At the PBE0 level, Zn2MnPN4 (Fmm2) shows a computed E_LUMO − E_HOMO of 1.910 eV and a max. atomic spin moment m_s of 3.551 μB.
At the TASK level, a manganese-on-lithium substitution in LiBaBO3 (P21/c) (1-in-4 replacement) shows a computed E_LUMO − E_HOMO of 2.047 eV.
At the DFT (PBEsol) level, a bromine-on-gallium substitution (3-fold site) in FeGa3 (P42/mnm) (1-in-24 replacement) (remark: doubtful: the moment doesn't fit the electron count, so bands are partly filled on this k-mesh) shows a computed E_LUMO − E_HOMO of 0.000 eV.
According to hybrid DFT (HSE06), a neutral tin-on-lithium antisite in LiSnAs (R-3m) (cell size N_atoms = 24) has a computed E_LUMO − E_HOMO of 0.000 eV.
At the LC-ωPBE level, a neutral manganese-on-indium antisite (site 1 of 2) in MnIn2S2Se2 (C2) (cell size N_atoms = 35) shows a computed E_LUMO − E_HOMO of 3.748 eV, a net spin magnetic moment per cell of 29 μB and a max. atomic spin moment m_s of 4.468 μB.
At the rev-vdW-DF2 level, a neutral tellurium monovacancy (site 6 of 8) in ordered Sn0.5Ge0.5Te (Cm) (cell size N_atoms = 48) shows a computed E_LUMO − E_HOMO of 0.039 eV.
According to r2SCANh, CaInVF6 (P312) has a computed E_LUMO − E_HOMO of 2.454 eV and a max. atomic spin moment m_s of 1.656 μB.
According to mBEEF, a phosphorus-on-germanium substitution (site 1 of 5) in Sn5Ge5Si2 (P3m1) (1-in-15 replacement) has a computed E_LUMO − E_HOMO of 0.000 eV.
At the DFT (PBEsol) level, Cl substituting for F in HfVF6 (Fm-3m) (4.17% Cl) shows a computed E_LUMO − E_HOMO of 0.971 eV.
At the DFT (r2SCAN) level, Sb substituting for Te in AgHg2GaTe4 (I-42m) (1 in 16) shows a computed E_LUMO − E_HOMO of 0.000 eV.
According to DFT (PBEsol), ordered Ba0.5Sr0.5AgP (P-3m1) has a computed E_LUMO − E_HOMO of 0.052 eV.
At the r2SCAN+D4 level, a neutral indium monovacancy (next to 2 P and 2 Sb) in ordered InP0.5Sb0.5 (Ima2) (cell size N_atoms = 32) shows a computed E_LUMO − E_HOMO of 0.000 eV.
According to rev-vdW-DF2, a neutral silicon monovacancy (site 5 of 5) in Ge4Si7C (R3) (cell size N_atoms = 24) has a computed E_LUMO − E_HOMO of 0.000 eV.
According to hybrid DFT (HSE06), a gold-on-platinum substitution in BaSrPt (F-43m) (1-in-8 replacement) has a computed E_LUMO − E_HOMO of 0.000 eV.
According to DFT (PBEsol), a gallium-on-zinc substitution in ordered Hg0.5Zn0.5Te (P63mc) (1-in-8 replacement) has a computed E_LUMO − E_HOMO of 0.000 eV.
According to PBEsol+D3(BJ), a lead-on-gallium substitution in Ga4NPAs2 (I-42m) (1-in-16 replacement) has a computed E_LUMO − E_HOMO of 0.000 eV.
At the DFT (PBEsol) level, a neutral magnesium monovacancy in MgZn2O3 (P-3m1) (cell size N_atoms = 48) shows a computed E_LUMO − E_HOMO of 0.000 eV.
According to DFT-LDA, a neutral Sb vacancy (site 7 of 8) in In2GaAlSb4 (Pm) (32-atom cell) has a computed E_LUMO − E_HOMO of 0.000 eV.
At the r2SCANh level, a tantalum-on-vanadium substitution in VP2O7 (C2/c) (1-in-4 replacement) (remark: doubtful: the k-mesh, or the interpolation on it, may be too coarse) shows a computed E_LUMO − E_HOMO of 0.147 eV.
According to DFT-LDA, a neutral Mo-on-Se antisite (site 2 of 3) in WMoSSe3 (Pmm2) (48-atom cell) has a computed E_LUMO − E_HOMO of 0.202 eV.
According to DFT-LDA, a tellurium-on-titanium substitution in TiS2 (I41/amd) (1-in-8 replacement) has a computed E_LUMO − E_HOMO of 0.029 eV.
At the DFT (PBEsol) level, a ruthenium-on-gallium substitution in GaS (R-3m) (1-in-14 replacement) shows a computed E_LUMO − E_HOMO of 0.000 eV.
At the DFT (PBEsol) level, a neutral oxygen monovacancy (next to 1 As and 1 Fe) in H2CuFe2As2O10 (P-1) (cell size N_atoms = 34) (remark: not the ground state; doubtful) shows a computed E_LUMO − E_HOMO of 0.148 eV.
According to DFT (r2SCAN), Ge substituting for As (site 3 of 5) in InAl2B2As5 (R3m) (1 in 15) has a computed E_LUMO − E_HOMO of 0.000 eV.